First-principles data

Task: estimate the mBJ result for cubic potassium bismuth telluride (K$_3$BiTe$_4$) (I$\bar{4}$3m, no. 217) (on the lattice of K3SbTe4) (remark: doubtful: the gap is so narrow that the bands may be crossed or inverted).
Answer: theoretical smallest direct gap 0.126 eV

Task: estimate the r2SCAN result for HgAs2S4 (C2/m) (remark: doubtful).
Answer: hole mass (harmonic mean over directions) 0.870 m_e

Q: What does r2SCAN+D3(BJ) give for Ba2IrCu (R3m) (at 1 GPa)?
A: The volume is 32.8 Å³/atom.

Q: What does PET-OMat-S+D3(BJ) (machine-learned potential) give for trigonal ordered Rb$_{0.5}$K$_{0.5}$CuSe (P$\bar{3}$m1, no. 164)?
A: The lowest optical phonon at the zone centre (negative if imaginary) is 53.49 cm⁻¹.

Task: estimate the r2SCAN result for AlB2-type chromium diboride (P6/mmm, no. 191) (+1.5% biaxial strain in the (11-20) plane).
Answer: strain normal to the (11-20) plane -0.528 %

Task: estimate the MACE-MPA-0+D3(BJ) (machine-learned potential) result for orthorhombic PbSbO$_2$I (Cmcm, no. 63).
Answer: shear modulus (Hill average) 19.38 GPa, Young's modulus (Hill average) 51.28 GPa, Poisson's ratio (Hill average) 0.323, longitudinal speed of sound in a polycrystal 3.154 km/s, transverse speed of sound in a polycrystal 1.612 km/s and elastic Debye temperature 192.7 K

Q: What does rVV10 give for trigonal PtZrSSe$_3$ (P3m1, no. 156) (remark: without LO-TO splitting)?
A: The highest zone-center phonon frequency is 293 cm-1.

Q: What does HSE06 give for NiCuAl2 (P4/mmm)?
A: The volume is 12.4 Å³/atom.

Q: What does r2SCAN give for orthorhombic potassium metagallate (KGaO$_2$) (Pna2$_1$, no. 33)?
A: The theoretical smallest direct gap is 3.833 eV.

Task: estimate the PET-OMAD-S+D3(BJ) (machine-learned potential) result for rhombohedral cesium rubidium gold antimonide (CsRb$_2$Au$_3$Sb$_2$) (R$\bar{3}$m, no. 166).
Answer: lowest optical phonon at the zone centre (negative if imaginary) 39.00 cm⁻¹

Q: What does PET-MAD-S 1.6 (machine-learned potential) give for WCo (Pmma) (+1.5% biaxial strain in the (001) plane)?
A: The lowest optical phonon at the zone centre (negative if imaginary) is 47.06 cm⁻¹.

Q: What does vdW-DF3-opt1 give for orthorhombic Pb$_2$SbAsO$_4$I$_2$ (Amm2, no. 38) (remark: doubtful: the cell and its end members may not have kept one structure)?
A: The energy of mixing from PbSbO2I and PbAsO2I in the Cmcm structure is 4.625 meV/atom.